DFT results

compound  space group  system  theory  remark  result
Ir(100) surface with a layer of adsorbed MeCp ligands  -  1.86 nm² surface supercell  r2SCAN+rVV10//rev-vdW-DF2  not checked against measurements; a forced packing, past saturation  integral formation energy per adsorbate at 3.2 nm⁻², CH4(g)/H2(g) references 4.71 eV
α-GaN  -  Ge-on-Ga substitution complexed with a Sc-on-Ga substitution, charge +1, atom: Ge with 4 N at 1.86 to 1.89 Å, part of the defect  HSE06 ΔSCF on r2SCAN geometries  such values missed their lab check  Ge 2p XPS chemical shift vs. Ge on the Ga site (q = +1) -0.06 eV
C  Fd-3m, cubic  substitutional Na dopant, N↑ − N↓ equivalent to 2 μB at q = -1 and 1 μB at q = -2  r2SCAN  the spin is unsure  mass-weighted atomic displacement between the relaxed -1 and -2 charge states 0.70 amu^½ Å; ΔR_max between charge states -1 and -2 0.12 angstrom
the gas-phase reaction [GaH2(NMe2)]2 → 2 GaH2(NMe2)  -  -  a collision-limit estimate on ωB97M(2)//PBE0-D3(BJ)  not checked against measurements  log10 of the upper-bound first-order rate constant (s⁻¹) in the high-pressure limit at 200 °C -1.5; log10 of the upper-bound first-order rate constant (s⁻¹) in the high-pressure limit at 300 °C 2.2
the reaction Hf(NH3)(Cp)* → Hf(Cp)* + NH3* on Hf/N-terminated HfN(100)  -  -  harmonic transition-state theory on rev-vdW-DF2  this method missed its lab check on barriers; only an estimate, as no saddle converged  200 °C forward rate constant, log10(k/s⁻¹) 8.5; 300 °C forward rate constant, log10(k/s⁻¹) 9.3; 400 °C forward rate constant, log10(k/s⁻¹) 10.0; lg(k_rev/s⁻¹) at 300 °C, site-normalised, unit coverages 7.2
loss of one H atom from adsorbed CH3CH2I to the Ru(0001) surface, leaving CH3CHI* and H*, at a CO precoverage of 9.8 per nm²  -  1.02 nm² surface supercell  optB88-vdW//rev-vdW-DF2  the same calculation in rev-vdW-DF2 missed its lab check on clean surfaces' barriers; an adsorbed state may be short-lived; further bonds break past the saddle  Ea of the reverse step, with the products adsorbed apart as the reference 0.47 eV
Mg/Si co-doped zinc-blende Al0.75Sc0.25N (2.08% Mg and 2.08% Si, as fractions of cation sites)  -  no applied stress, one SQS realization with cell contents Al34Sc12SiMgN48  HSE06 on r2SCAN+rVV10 geometries  not checked against measurements  valence band edge relative to the wurtzite VBM, with levels aligned at the anions 0.08 eV; conduction band edge position relative to the wurtzite conduction band edge, aligned at the anions -0.87 eV
Mg-Hf co-doped wurtzite AlN with 8.33% Mg and 8.33% Hf on the cation sites  -  uniform switching path through layered-hexagonal, (0001) film, ε_biax = +3%, one quasirandom Al40Mg4Hf4N48 cell  PBEsol  the same calculation in r2SCAN+rVV10 missed its lab check; real films switch at far lower fields  theoretical intrinsic coercivity from the steepest slope of the polarization-reversal path, forward 13.0 MV/cm; backward-switching intrinsic Ec, from the steepest gradient of the energy–polarization path 12.8 MV/cm
aqueous cleavage of the Al-O bond of Al(OH)2(H2O)-OSi(OH)3 (a cluster model of a silicate of Al) by acetic acid  -  with 3 extra explicit water molecules and 1 M etchant, route where the new group first attaches to the metal  ωB97M-V/SMD//B3LYP-D4  this method missed its lab check; in ωB97M-V/SMD it lies below a neighboring minimum, so is no barrier from that side; includes the metal's uptake of water; the metal may hold too few waters; forms with a further bridge, which can be much lower, were left out  TS2 free energy referenced to the free reactants (H-transfer step, T = 25 °C) -6.8 kJ/mol
a-InGaZnO (In:Ga:Zn = 1:3:6)  -  O atom (bonded to 2 Ga and 1 Zn; 3.81 Å from the defect) at interstitial H (charge +1; as a hydroxyl; nearest metals Ga at 2.4 Å, Zn at 2.6 Å, Zn at 2.6 Å, Ga at 2.8 Å and Zn at 3.1 Å)  LAK on r2SCAN geometries  such values missed their lab check; a learned potential made the glass  ¹⁷O quadrupole coupling constant (C_Q) 3.98 MHz
beta-Si3N4  -  Rh-on-Si substitution, defects of charge +1 at 1×10²⁰ cm⁻³, no scattering by free electrons or holes, mean over crystal directions  PBEsol (partly with r2SCAN force constants) + T-matrix and Boltzmann transport  the same calculation in r2SCAN missed its lab check on dopants that give free carriers; the defect's scattering is probably a little low; may not be converged in the phonon mesh; this method makes the pure crystal's conductivity far too high  κ_lat at 300 K with the defect modeled as a pure force-constant perturbation 69.9 W/mK
baddeleyite-type HfO2  -  W-on-Hf substitution complexed with the Hf vacancy, N↑ − N↓ equivalent to 0 μB at q = -2 and 1 μB at q = -3  DD-r2SCAN + one-dimensional multiphonon theory with HSE06 coupling  such values missed their lab check badly, and real capture can be far faster  electron capture cross-section σn at 300 K via direct multiphonon emission, defect charge q = -2 before capture 1.3e-23 cm²
ordered Ga0.875Al0.125As  F-43m, cubic  Ca-on-Ga substitution, ordered alloy, 24g, As×4 at 2.46 Å on average  r2SCAN  -  Bader charge of the Ca atom in charge state 0 1.41 e; Bader charge of the Ca atom in charge state -1 1.39 e
Zn segregated to a substitutional site at the Σ5 (210)[001] STGB in fcc Cu  -  1 Zn per 0.14 nm² of GB, tension ⊥ GB, 0 K, fixed lateral cell, 30-site bicrystal, min. lateral size 3.6 Å, GB–GB distance 12 Å  r2SCAN  not checked against measurements; too small to tell from the scatter between runs  change in ideal tensile strength relative to the clean grain boundary -4.0 %
anatase TiO2  I41/amd, tetragonal  N-on-O substitution, N↑ − N↓ equivalent to 1 μB at q = 0 and 0 μB at q = -1  HISS  one charge is never the lowest (negative U); the host also self-traps holes; such barriers missed their lab check, and real ones can be far lower  hole capture barrier from Marcus theory (initial charge state -1) 0.22 eV
amorphous-phase Ga2O3  -  Ga atom (neighbours O at 1.79, 1.86, 1.90 and 1.91 Å; nearest metal Ga at 3.10 Å; 6.5 Å from the defect) at an O vacancy holding one H (charge 0; as H on metal; the missing O was bonded to 3 Ga; nearest metals Ga at 1.5 Å, Ga at 2.0 Å, Ga at 3.0 Å, Ga at 3.2 Å and Ga at 3.3 Å)  LAK on r2SCAN geometries  not checked against measurements; a learned potential made the glass; the isotropic part lacks core polarization; this form is never the stable one in HSE06  a_iso for ⁶⁹Ga 179 MHz; smallest-magnitude principal value of the ⁶⁹Ga hyperfine tensor 172 MHz; intermediate-magnitude principal value of the ⁶⁹Ga hyperfine tensor 172 MHz; principal ⁶⁹Ga hyperfine coupling constant of largest magnitude 192 MHz